r²SCAN run on ecandrewsite (zinc metatitanate), Hf incorporated on the Zn sublattice, 12.5% Hf finished: net spin moment of the cell = 2 μB, largest spin moment on one atom = 0.298 μB
MACE-MPA-0 (machine-learned potential) run on Co3AuSb12 (R-3), neutral Sb vacancy (next to 2 Co), 32-atom cell, from the pure elements finished: defect formation energy = 2.21 eV
optB86b-vdW run on S4 Se2 Ta1 W2, two-dimensional crystal (remark: doubtful) finished: work function = 5.49 eV
r²SCAN run on Nb1 O5 Ta1 (Pmc21) finished: mean distance from Nb to its 5 nearest neighbours = 1.926 Å